{"formula": "SrGa2P2", "sg": "P6_3/mmc", "xc": "HSE06", "computed bandgap energy [eV]": 0.64}
{"formula": "Mo2ZnN", "sg": "P6_3/mmc", "xc": "LDA", "computed bandgap energy [eV]": 0.00}
{"formula": "B2NAs", "sg": "Cm", "xc": "PBEsol", "computed bandgap energy [eV]": 0.00}
{"formula": "Sr2FePbO6", "sg": "I4/m", "xc": "LDA+SOC", "remark": "not the ground state", "computed bandgap energy [eV]": 0.00}
{"formula": "Ta6Mo", "sg": "I4/mmm", "case": "at 6 GPa", "xc": "HSE06", "computed bandgap energy [eV]": 0.00}
{"formula": "CsSn4Bi3", "sg": "P4/mmm", "xc": "PBEsol", "computed bandgap energy [eV]": 0.00}
{"formula": "VTi2SiC4", "sg": "P3m1", "xc": "HSE06", "computed bandgap energy [eV]": 0.00}
{"formula": "Sr12Si3GeO4", "sg": "Pm", "case": "ε = +3% along [001], all other strain components zero", "xc": "CAM-B3LYP", "computed bandgap energy [eV]": 3.30}
{"formula": "GaAlBSb3", "sg": "Cm", "xc": "GW (G0W0@r2SCAN)", "computed bandgap energy [eV]": 0.66}
{"formula": "CsCrAs2S7", "sg": "C2", "case": "cell parameters taken from CsCrP2S7", "xc": "r2SCAN", "computed bandgap energy [eV]": 1.51}
{"formula": "MnRhCoAl", "sg": "F-43m", "xc": "HSE06", "computed bandgap energy [eV]": 0.00}
{"formula": "C5H5ClIN", "sg": "P21/m", "case": "-2.25% uniaxial strain along [001], other dimensions held", "xc": "r2SCAN+D3(BJ)", "computed bandgap energy [eV]": 2.39}
{"formula": "AgPAsN", "sg": "C2", "case": "C2 ordered phase, 36% dissimilar pairs", "xc": "PBEsol", "remark": "doubtful: the cells may differ in a second way, such as a distortion that only some of them made, so their differences needn't come from the stated change", "computed bandgap energy [eV]": 0.00}
{"formula": "Cu2ZnSiTe4", "sg": "P1", "xc": "LAK", "computed bandgap energy [eV]": 0.53, "experimental value": "Cu2ZnSiTe4 (stannite, I-42m): band gap = 1.47 eV (300 K, direct)"}
{"formula": "C22H18Cl2N2Pd", "sg": "P-1", "case": "at 4 GPa", "xc": "MN15", "computed bandgap energy [eV]": 5.42}
{"formula": "C10H6Br2N2O4", "sg": "P-1", "case": "at 2 GPa", "xc": "r2SCAN", "computed bandgap energy [eV]": 1.49}
{"formula": "CoNiAs", "sg": "P4/nmm", "xc": "HSE06", "computed bandgap energy [eV]": 0.00}
{"formula": "Ca2TeSeS2", "sg": "Pm", "case": "cell parameters taken from Ba2TeSeS2", "xc": "HSE06+D3(BJ)", "computed bandgap energy [eV]": 1.86}
{"formula": "C13H16Ru", "sg": "P-1", "xc": "DD-RSH-CAM", "computed bandgap energy [eV]": 5.57}
{"formula": "Cr2TaMoC4", "sg": "Pmm2", "case": "under uniaxial strain of +1.5% in the [010] direction", "xc": "LDA", "computed bandgap energy [eV]": 0.00}
{"formula": "GeSnS2Te2", "sg": "P-3m1", "xc": "PBEsol", "computed bandgap energy [eV]": 0.00}
{"formula": "BaLiBi", "sg": "P6_3/mmc", "case": "[0001]–[1-100] shear strain: +3.6%", "xc": "sX-LDA", "computed bandgap energy [eV]": 0.69}
{"formula": "Cd2Ta3O8", "sg": "C2/m", "case": "on the lattice of Mg2Ta3O8", "xc": "HSE06", "computed bandgap energy [eV]": 0.00}
{"formula": "Mn2Rh3P", "sg": "P-3m1", "xc": "PBEsol", "computed bandgap energy [eV]": 0.00}
{"formula": "Y2Cu2In", "sg": "P4/mbm", "case": "under uniaxial strain of +0.8% in the [110] direction", "xc": "optB88-vdW", "computed bandgap energy [eV]": 0.00}
{"formula": "Si6CSn4Ge", "sg": "P1", "case": "at 4 GPa", "xc": "HSE06", "computed bandgap energy [eV]": 0.37}
{"formula": "CdSnBr6", "sg": "R-3", "xc": "mBEEF", "computed bandgap energy [eV]": 1.50}
{"formula": "Sc3CoGa3Ge2", "sg": "P-62m", "case": "-1.5% uniaxial strain along [1-100]", "xc": "PBEsol", "computed bandgap energy [eV]": 0.00}
{"formula": "BeCdGe2P4", "sg": "I-4", "xc": "HSE06", "computed bandgap energy [eV]": 1.75}
{"formula": "AsAl4B3N8", "sg": "P3m1", "xc": "GW (G0W0@r2SCAN)", "computed bandgap energy [eV]": 2.23}
{"formula": "Cs2AgGeBr5Cl", "sg": "I4mm", "xc": "PBEsol", "computed bandgap energy [eV]": 0.00}
{"formula": "C2H8MgN2O4Se2", "sg": "P2_1/c", "case": "at 8 GPa", "xc": "HSE06+D3", "computed bandgap energy [eV]": 4.41}